Zr3O in P6_322, (11-20) surface plane, 11.2 Å slab
functional: HSE
work function: 3.28 eV

TeO3, Cl at the O position in a sheet, substituted fraction x = 1/24
functional: r²SCAN
remark: doubtful
work function: 6.40 eV

Zn2AuCa, slab cut parallel to the (010) plane, film thickness ~10 Å, plane indexed on the ordered lattice, Sr replacing the outermost Ca atoms
functional: WC
work function: 1.21 eV

Ni3Si in Pm-3m, (311) surface plane, 7.3 Å slab
functional: r²SCAN+rVV10
work function: 4.76 eV

ScInAl in P-6m2, (11-20) surface, 11.6 Å film
functional: r²SCAN+D3(BJ)
work function: 4.28 eV

Mo2Nb6Ta in C2/m, (100) surface plane, 14.6 Å slab
functional: r²SCAN+SOC
work function: 3.79 eV

MgHf2Ni4Al in P-3m1, (10-10) surface, 7.1 Å film
functional: HSE
work function: 3.80 eV

Zn5AuCa6 in Cmmm, (100) surface plane, 7.7 Å slab
functional: HSE
work function: 3.07 eV

Ti2Ni3Si4 in P-3m1, (11-20) surface, 3.8 Å film
functional: GGA-PBEsol
work function: 4.43 eV

Ga2IrSc in P2_1/m, (001) surface plane, 4.8 Å slab
functional: HSE
work function: 4.12 eV

TiWNb2O8 in Cmmm, (010) surface plane, 10.3 Å slab
functional: HSE
work function: 4.00 eV

Ga2CuTe4, slab cut parallel to the (101) plane, film thickness ~10 Å, plane indexed on the ordered lattice, Se replacing the outermost Te atoms
functional: GGA-PBEsol
work function: 5.33 eV

TaPd2Cu in I4/mmm, (100) surface, 5.8 Å film
functional: GGA-PBEsol
work function: 4.81 eV

Cr2Ti, slab cut parallel to the (10-10) plane, thickness ≈ 8 Å, Mn substituted for the outermost Cr
functional: r²SCAN
remark: doubtful
work function: 4.08 eV

NiNbTe5 in Cmcm, nanosheet, 2 ML
functional: r²SCAN
work function: 4.86 eV

BiSn2Zn in R3m, (11-20) surface plane, 8.7 Å slab
functional: TASK
work function: 3.88 eV

MoNi2Zn, (110) film, about 7 Å thick, with W for the outermost Mo
functional: GGA-PBEsol
work function: 4.64 eV

Mo3NbS4Se4 in Cm, nanosheet, 2 ML
functional: BEEF-vdW
work function: 5.88 eV

Th2NBiO in I-4m2, (100) surface plane, 8.1 Å slab
functional: r²SCAN
work function: 2.96 eV

AuMoZr2 in P4/mmm, (110) surface plane, 9.6 Å slab
functional: GGA-PBEsol
work function: 4.23 eV

Te in Pm-3m, (111) surface plane, 10.9 Å slab
functional: GGA-PBEsol
remark: doubtful
work function: 5.30 eV
expt.: Te (P3121): work function 4.8 eV (approximate value)

AgPdLaMg in R3m, (11-20) surface plane, 4.6 Å slab
functional: HSE
work function: 2.96 eV

Rh2In3 in P-3m1, (0001) surface, 5.5 Å film
functional: r²SCAN+SOC
work function: 4.52 eV

Co2Sc2Si in Immm, (100) surface plane, 3.8 Å slab
functional: TM
work function: 3.68 eV

GaMg2 in P6_3/mmc, (0001) surface plane, 14.4 Å slab
functional: HSE12
remark: doubtful
work function: 3.83 eV

SnRu in Pm-3m, (110) surface plane, 4.5 Å slab
functional: r²SCAN+SOC
work function: 4.62 eV

Al3Mn4Ta in P4/mmm, (110) surface plane, 10.6 Å slab
functional: SOGGA
work function: 4.67 eV

InTi3 in I4/mmm, (100) surface plane, 6.0 Å slab
functional: r²SCAN
work function: 3.91 eV

Co6BSn2 in Fm-3m, (111) surface plane, 12.9 Å slab
functional: HSE
remark: doubtful
work function: 4.24 eV

Nb2Ta2CN in P3m1, (11-20) surface plane, 6.2 Å slab
functional: HISS
work function: 3.27 eV

IrCo4Ni3 in P3m1, (11-20) surface, 3.8 Å film
functional: GGA-PBEsol
work function: 4.63 eV

Rh2NpGe2 in I4/mmm, (100) surface plane, 6.1 Å slab
functional: LDA
work function: 4.30 eV